Simulation summary

According to a model fitted to full electron-phonon transport (PBEsol, on bands fitted to HSE06's, with spin-orbit coupling), rock-salt TlCl (Fm-3m) (carriers: electrons) has a best power factor with electrons, as a mean over directions, by a model fitted to full matrix elements of 5.6 μW/(cm K²).